We ran r2SCAN on HSE06 geometries on F on C's site in C [Fd-3m] (charge -1, spin 1, about C3v symmetry, nucleus: C with 4 C at 1.54 to 1.56 Å, 2.56 Å from the atom with the most spin, mean of 6 alike) (remark: in a test radical the isotropic part was over 25% off the all-electron value) and found that its isotropic ¹³C hyperfine coupling constant is 4.64 MHz and its ¹³C anisotropic hyperfine parameter b (A∥ = a + 2b) is 0.68 MHz.

When a pair made of As substituting for Si and O substituting for C (As_Si–O_C) in 4H-carborundum [P6₃mc] (4H polytype, charge +2, spin 1/2, on the hexagonal site of C and the quasi-cubic site of Si, about Cs symmetry, nucleus: C with 4 Si at 1.87 to 1.89 Å, 4.64 Å from the atom with the most spin) is calculated with PBEsol on HSE06 geometries, the isotropic ¹³C hyperfine coupling constant is 11.9 MHz, the ¹³C anisotropic hyperfine parameter b (A∥ = a + 2b) is 2.69 MHz and the Voronoi spin population of the atom is 0.026 electrons.

We ran HSE on C substituting for O (C_O) in monoclinic zirconium(IV) oxide (charge +3, spin 1/2, on the O site with 3 Zr at a mean 2.09 Å, about C1 symmetry, nucleus: C with 2 O at 1.38 to 1.39 Å and 3 Zr at 2.33 to 2.64 Å, part of the defect and with the most spin) and found that its isotropic ¹³C hyperfine coupling constant is 88.8 MHz, its ¹³C anisotropic hyperfine parameter b (A∥ = a + 2b) is 56.0 MHz, its Voronoi spin population of the atom is 0.516 electrons, its s contribution to the site's PAW-sphere spin magnetisation is 0.022 electrons and its integrated p spin density inside the atomic PAW sphere is 0.278 electrons.

When C at an interstitial site (Cᵢ) in α-quartz silicon(IV) oxide [P3₂21] (charge +1, spin 1/2, about C1 symmetry, nucleus: C with 1 O at 1.17 Å and 2 Si at 1.97 to 2.00 Å, part of the defect, 1.17 Å from the atom with the most spin) is calculated with HSE (remark: a lower, rearranged state exists), the isotropic ¹³C hyperfine coupling constant is -64.1 MHz, the ¹³C anisotropic hyperfine parameter b (A∥ = a + 2b) is 27.0 MHz, the Voronoi spin population of the atom is 0.221 electrons, the s contribution to the site's PAW-sphere spin magnetisation is -0.005 electrons and the integrated p spin density inside the atomic PAW sphere is 0.096 electrons.

We ran DD-PBE0 on HSE06 geometries on C substituting for O (C_O) in zinc monoxide (ZnO) (charge -1, spin 1/2, about C1 symmetry, nucleus: C with 4 Zn at 1.95 to 1.97 Å, part of the defect and with the most spin) and found that its isotropic ¹³C hyperfine coupling constant is 38.3 MHz, its ¹³C anisotropic hyperfine parameter b (A∥ = a + 2b) is 54.2 MHz and its Voronoi spin population of the atom is 0.623 electrons.

We ran DD-PBE0 on HSE06 geometries on a pair made of C substituting for Si and C substituting for Si (C_Si–C_Si) in β-trisilicon tetranitride (charge +1, spin 1/2, about Cs symmetry, nucleus: C with 3 N at 1.36 to 1.40 Å, part of the defect, 2.67 Å from the atom with the most spin) and found that its isotropic ¹³C hyperfine coupling constant is 0.19 MHz, its ¹³C anisotropic hyperfine parameter b (A∥ = a + 2b) is 0.80 MHz and its Voronoi spin population of the atom is -0.001 electrons.

When a pair made of a substitutional C impurity and Co at an interstitial site (C_Si–Coᵢ) in elemental silicon (Si) (charge 0, spin 1/2, about C2v symmetry, nucleus: C with 4 Si at 1.97 to 1.99 Å, part of the defect, 3.12 Å from the atom with the most spin) is calculated with DD-PBE0 on HSE06 geometries, the isotropic ¹³C hyperfine coupling constant is -30.3 MHz, the ¹³C anisotropic hyperfine parameter b (A∥ = a + 2b) is 0.25 MHz and the Voronoi spin population of the atom is -0.016 electrons.

We ran PBEsol on HSE06 geometries on a pair made of C substituting for Al and an Al monovacancy (C_Al–V_Al) in corundum (aluminum(III) oxide) (charge +1, spin 3/2, about C1 symmetry, nucleus: C with 3 O at 1.28 to 1.29 Å, part of the defect, 6.51 Å from the atom with the most spin) (remark: a state with opposed spins is lower; the ground state is unsure) and found that its isotropic ¹³C hyperfine coupling constant is -0.09 MHz, its ¹³C anisotropic hyperfine parameter b (A∥ = a + 2b) is 0.20 MHz and its Voronoi spin population of the atom is -0.001 electrons.

When C on N's site next to a vacancy of N in Si2N2O [Cmc21] (charge +3, spin 1/2, about C1 symmetry, nucleus: C with 3 Si at 1.75 to 1.85 Å, part of the defect and with the most spin) is calculated with HSE, the isotropic ¹³C hyperfine coupling constant is 74.4 MHz, the ¹³C anisotropic hyperfine parameter b (A∥ = a + 2b) is 68.7 MHz, the Voronoi spin population of the atom is 0.805 electrons, the s contribution to the site's PAW-sphere spin magnetisation is 0.024 electrons and the integrated p spin density inside the atomic PAW sphere is 0.387 electrons.

When a pair made of C substituting for O and an O monovacancy (C_O–V_O) in monoclinic hafnium(IV) oxide [P2₁/c] (charge -1, spin 1/2, on the O site with 4 Hf at a mean 2.20 Å and the O site with 3 Hf at a mean 2.08 Å, about C1 symmetry, nucleus: C with 4 Hf at 2.09 to 2.17 Å, part of the defect, 4.36 Å from the atom with the most spin) is calculated with DD-PBE0 on HSE06 geometries, the isotropic ¹³C hyperfine coupling constant is 7.45 MHz, the ¹³C anisotropic hyperfine parameter b (A∥ = a + 2b) is 4.34 MHz and the Voronoi spin population of the atom is 0.058 electrons.